Calculated properties

| Crystal | Space group | System | Theory | Remark | Mean outward displacement of first-shell atoms from the defect site [Å] | Maximum host-atom displacement [Å] |
|---|---|---|---|---|---|---|
| RuNiGaAl | Pmmm, no. 47 | neutral Ru-on-Ni antisite, 32-atom cell | r²SCAN | - | -0.005 | 0.065 |
| Ag9In2Ga | P4/mmm, no. 123 | neutral Ag-on-In antisite, 24-atom cell | r²SCAN | - | -0.018 | 0.029 |
| Rh2NiAl | P4/mmm, no. 123 | neutral Ni-on-Al antisite, 32-atom cell | r²SCAN | - | 0.002 | 0.025 |
| Ru3CoNiAl5 | P4mm, no. 99 | neutral Ru monovacancy (next to 8 Al, 1 Co and 5 Ru), 40-atom cell | r²SCAN | - | -0.008 | 0.030 |
| MnFeCoNi | I-4m2, no. 119 | neutral Mn-on-Co antisite, 32-atom cell | GGA-PBEsol | doubtful | 0.003 | 0.013 |
| TiNbAu | P4/nmm | neutral Nb-on-Ti antisite, 24-atom cell | r²SCAN | - | 0.006 | 0.032 |
| MnAu12Ag3 | P4/mmm | neutral Au vacancy (site 2 of 5), 32-atom cell | r²SCAN | - | -0.032 | 0.051 |
| In5GaP2Sb4 | Pmm2, no. 25 | neutral Ga-on-P antisite (next to 2 Ga and 2 In), 24-atom cell | r²SCAN | - | 0.047 | 0.083 |
| Hf4CN3 | P4/mmm | neutral N vacancy (site 1 of 2), 32-atom cell | r²SCAN | - | 0.010 | 0.026 |
| ZrPt5Zn4 | P4/mmm, no. 123 | neutral Pt monovacancy (site 2 of 3), 40-atom cell | r²SCAN | - | -0.036 | 0.080 |
| Y3PO3 | P-1, no. 2 | neutral P monovacancy, 28-atom cell | r²SCAN | - | 0.011 | 0.120 |
| Ca4CuGa | I422, no. 97 | neutral Cu monovacancy, 24-atom cell | r²SCAN | - | 0.097 | 0.240 |
| Ba4BiP | P4/mmm, no. 123 | neutral Bi monovacancy, 24-atom cell | r²SCAN | - | 0.007 | 0.020 |
| Cd2HgZn3Te6 | Pm | neutral Te vacancy (site 6 of 6), 24-atom cell | r²SCAN | - | -0.482 | 3.369 |
| Rb2CaThSe4 | P2/m | neutral Th vacancy, 32-atom cell | r²SCAN | - | 0.096 | 0.214 |
| Ca3YPt4 | I4/mmm, no. 139 | neutral Y monovacancy, 32-atom cell | r²SCAN | - | 0.263 | 0.605 |
| Ga3NPAs | P3m1, no. 156 | neutral As monovacancy (site 1 of 2), 36-atom cell | r²SCAN | - | -0.252 | 0.326 |
| TaAl2C2 | P63/mmc, no. 194 | neutral C monovacancy, 40-atom cell | GGA-PBEsol | - | 0.015 | 0.049 |
| Zr5Ru | P4/mmm | neutral Zr vacancy (site 2 of 3), 24-atom cell | r²SCAN | - | 0.012 | 0.271 |
| Mg3CdZn2Se6 | Cm | neutral Mg vacancy (site 2 of 3), 36-atom cell | r²SCAN | - | -0.137 | 0.256 |
| Ni7Sn8 | P2/m | neutral Ni-on-Sn antisite (next to 7 Ni), 30-atom cell | r²SCAN | - | -0.021 | 0.186 |
| BiSeO3Cl | P212121, no. 19 | neutral O monovacancy (site 3 of 3), 24-atom cell | HSE06 | - | -0.104 | 0.341 |
| L21 CeCu2In | - | neutral Cu-on-Ce antisite, 32-atom cell | GGA-PBEsol | - | -0.462 | 0.462 |
| NiHgF6 | R-3, no. 148 | neutral Hg monovacancy, 32-atom cell | r²SCAN | - | 0.025 | 0.054 |